First-principles data

Task: estimate the HSE06 on r²SCAN geometries (VASP) result for Pb occupying the Si lattice site at a (4,4)-type quadruple Shockley fault lying in the (0001) plane of CSi [P6<sub>3</sub>mc, No. 186] (polytype 4H, Zhdanov indices listed towards the silicon face, defect charge 0, with respect to its h site in the unfaulted crystal) (remark: not checked against measurements).
Answer: segregation energy E<sub>seg</sub> (negative if favourable) in locally hexagonal stacking, 0.9 Å from the fault centre on the anion-face side -0.005 eV and site energy at 1.6 Å from the fault center toward the cation face (cubic stacking) 0.083 eV

Task: estimate the HSE06 on r²SCAN geometries (VASP) result for Zr on Ge's site at the I3 (T2) stacking fault on (0001) in Ge [P63/mmc] (charge 0, relative to its site in the bulk) (remark: not checked against measurements; a lower structure may be missing).
Answer: E<sub>seg</sub> (hexagonal stacking, 1.2 Å from the fault midplane) 0.337 eV, E<sub>seg</sub> (cubic stacking, 2.1 Å from the fault midplane) 0.000 eV and E<sub>seg</sub> (cubic stacking, 4.5 Å from the fault midplane) -0.005 eV

Q: What does r²SCAN (VASP) give for Ge substituting for Ga at the (111) coherent twin boundary in AsGa [F-43m, No. 216] (rotational twin, q = +1, referenced to the corresponding bulk site on the polar fault's low-energy side) (remark: not checked against measurements; uncertain by about 0.005 eV from the potential step across the fault)?
A: The segregation energy E<sub>seg</sub> (negative if favourable) in locally hexagonal stacking, 1.2 Å from the fault centre on the anion-face side is -0.007 eV, the site energy at 2.0 Å from the fault center toward the cation face (cubic stacking) is -0.008 eV, the relative energy of the site in a cubic-stacked layer 4.5 Å from the fault centre towards the anion-terminated face is 0.003 eV and the site energy at 5.3 Å from the fault center toward the cation face (cubic stacking) is -0.002 eV.

Task: estimate the PBEsol on rescaled r²SCAN geometries (VASP) result for N interstitial at the (111) coherent twin boundary in Al [Fm-3m, No. 225] (relative to the most stable bulk site) (remark: not checked against measurements).
Answer: E<sub>seg</sub> (1.7 Å from the fault midplane, coordinated by 4 Al) -0.009 eV

Task: estimate the r²SCAN (VASP) result for Si-site Ti at the (111) ESF in Si [Fd-3m, No. 227] (q = 0, with respect to the same defect in the bulk) (remark: not checked against measurements).
Answer: E<sub>seg</sub> (cubic stacking, 1.2 Å from the fault midplane) -0.034 eV, E<sub>seg</sub> (hexagonal stacking, 2.0 Å from the fault midplane) -0.013 eV, E<sub>seg</sub> (hexagonal stacking, 4.3 Å from the fault midplane) -0.026 eV, E<sub>seg</sub> (cubic stacking, 5.1 Å from the fault midplane) -0.040 eV and E<sub>seg</sub> (cubic stacking, 13.8 Å from the fault midplane) 0.000 eV

Q: What does RPBE on rescaled r²SCAN geometries (VASP) give for Ru-site Cd at the (111) ISF in Ru [Fm-3m, No. 225] (bulk site taken as the zero of energy) (remark: not checked against measurements; the reference site may not be converged)?
A: The E<sub>seg</sub> (hexagonal stacking, 1.1 Å from the fault midplane) is 0.707 eV, the E<sub>seg</sub> (cubic stacking, 3.2 Å from the fault midplane) is 0.154 eV and the E<sub>seg</sub> (cubic stacking, 5.4 Å from the fault midplane) is -0.093 eV.

Q: What does HSE06 on r²SCAN geometries (VASP) give for P-site As at the (111) ISF in GaP [F-43m, No. 216] (q = 0, with respect to the same defect in the bulk) (remark: not checked against measurements)?
A: The segregation energy E<sub>seg</sub> (negative if favourable) in locally hexagonal stacking, 0.4 Å from the fault centre on the anion-face side is -0.009 eV and the site energy at 2.8 Å from the fault center toward the cation face (hexagonal stacking) is -0.008 eV.